the gas-phase reaction Rh(Me-amd)(CO)2 → Rh(CO)2 + Me-amd (Me-amd: N,N'-dimethylacetamidinato) was studied in PBE0-D3(BJ) (remark: not checked against measurements), where its reaction enthalpy for bond cleavage at 298 K equals 363.1 kJ mol⁻¹ and its entropy of reaction at 298 K and 1 bar equals 196 J/(mol K).
the gas-phase reaction In(acnac) → In + acnac (acnac: 4-methylamino-3-penten-2-onato) was studied in ωB97M(2)//PBE0-D3(BJ) (remark: not checked against measurements; spin-orbit coupling is treated only roughly), where its reaction enthalpy for bond cleavage at 298 K equals 352.9 kJ mol⁻¹.
Within ωB97M-V//PBE0-D3(BJ), the gas-phase reaction Si(NMe2)3(OSiH3) → Si(NMe2)3 + OSiH3 (remark: not checked against measurements) is found to have a reaction enthalpy for bond cleavage at 298 K of 589.3 kJ mol⁻¹, a reaction Gibbs free energy at 298 K and 1 bar of 534 kJ mol⁻¹, a reaction Gibbs free energy at 500 K and 1 bar of 495 kJ mol⁻¹ and a reaction Gibbs free energy at 700 K and 1 bar of 456 kJ mol⁻¹.
the gas-phase reaction InMe2(nBu) → InMe2 + nBu was studied in ωB97M(2)//PBE0-D3(BJ) (remark: not checked against measurements), where its reaction enthalpy for bond cleavage at 298 K equals 255.1 kJ mol⁻¹.
Within PBE0-D3(BJ), the gas-phase reaction MoCl5(OiPr) → MoCl5 + OiPr (remark: not checked against measurements) is found to have a reaction enthalpy for bond cleavage at 298 K of 189.0 kJ mol⁻¹ and an entropy of reaction at 298 K and 1 bar of 186 J/(mol K).
the gas-phase reaction GeMeCl3 → GeMeCl2 + Cl was studied in PBE0-D3(BJ), where its reaction enthalpy for bond cleavage at 298 K equals 387.0 kJ mol⁻¹ and its entropy of reaction at 298 K and 1 bar equals 149 J/(mol K).
Within CCSD(T)//PBE0-D3(BJ), the gas-phase reaction SF4 → SF3 + F (remark: not checked against measurements) is found to have a reaction enthalpy for bond cleavage at 298 K of 395.5 kJ mol⁻¹.
Within PBE0-D3(BJ), the gas-phase reaction TeCl(OH) → TeCl + OH (remark: not checked against measurements; spin-orbit coupling is treated only roughly) is found to have a reaction enthalpy for bond cleavage at 298 K of 259.2 kJ mol⁻¹ and an entropy of reaction at 298 K and 1 bar of 128 J/(mol K).
the gas-phase reaction WCl5(NEt2) → WCl5 + NEt2 was studied in PBE0-D3(BJ) (remark: not checked against measurements; spin-orbit coupling is treated only roughly), where its reaction enthalpy for bond cleavage at 298 K equals 194.5 kJ mol⁻¹ and its entropy of reaction at 298 K and 1 bar equals 204 J/(mol K).
Within ωB97M-V//PBE0-D3(BJ), the gas-phase reaction Sn(OSiMe3)4 → Sn(OSiMe3)3 + OSiMe3 (remark: not checked against measurements) is found to have a reaction enthalpy for bond cleavage at 298 K of 399.5 kJ mol⁻¹, a reaction Gibbs free energy at 298 K and 1 bar of 341 kJ mol⁻¹, a reaction Gibbs free energy at 500 K and 1 bar of 299 kJ mol⁻¹ and a reaction Gibbs free energy at 700 K and 1 bar of 257 kJ mol⁻¹.
the gas-phase reaction VBr3 → VBr2 + Br was studied in PBE0-D3(BJ), where its reaction enthalpy for bond cleavage at 298 K equals 276.3 kJ mol⁻¹ and its entropy of reaction at 298 K and 1 bar equals 117 J/(mol K).
the gas-phase reaction Hf(NMe2)3(OPh) → Hf(NMe2)3 + OPh was studied in ωB97M(2)//PBE0-D3(BJ) (remark: not checked against measurements), where its reaction enthalpy for bond cleavage at 298 K equals 452.8 kJ mol⁻¹.